Compound  Symmetry  Method  ΔHf [eV per atom]
Ti5RhPd4  P4/mmm  r2SCAN  -0.59
PdPt6Zn  P4/mmm, tetragonal  r2SCAN  -0.21
pentavanadium octasulfide  P312, trigonal  r2SCAN+rVV10  -1.19
La2MgIn2  P4/mbm, tetragonal  r2SCAN  -0.53
Ga2BiSb  I-42d, tetragonal  r2SCAN+rVV10  -0.10
La2Ni3IrSb4  P-4m2  r2SCAN  -0.72
LuCrO2  P2/c, monoclinic  r2SCAN+U  -2.74
Zr10IrSb5  I422, tetragonal  r2SCAN  -0.80
La4Zn2In  R-3m, rhombohedral  r2SCAN  -0.30
AgSnSiSe4  I-4  r2SCAN+rVV10  -0.30
Ca2(O2)F5  Cmmm, orthorhombic  r2SCAN  -2.73
K2Cr2AsSe6  C2/m  r2SCAN+rVV10  -0.86
TiRh6Al  P4/mmm, tetragonal  r2SCAN  -0.59
Cs3LaPu2S6  C2/m, monoclinic  r2SCAN+rVV10  -2.03
La3Mg4Ir4  Immm, orthorhombic  r2SCAN  -0.56
Ti3Nb2Mo2  C2/m, monoclinic  r2SCAN  -0.04
Mg3Ga8  C2/m  r2SCAN  -0.04
Li3Pm2SmS6  C2/m, monoclinic  r2SCAN  -2.07
NaUS3  P21/m  r2SCAN+rVV10  -1.45
LaPtGa4  Cmcm, orthorhombic  r2SCAN  -0.74
Ba2AgCuSe2F2  P-4m2, tetragonal  r2SCAN  -2.24
Rb2CdGeTe4  I-42m, tetragonal  r2SCAN+rVV10  -0.73
ZrMoFe4  F-43m, cubic  r2SCAN  0.02
Li5Nb6O18  P1  r2SCAN  -2.71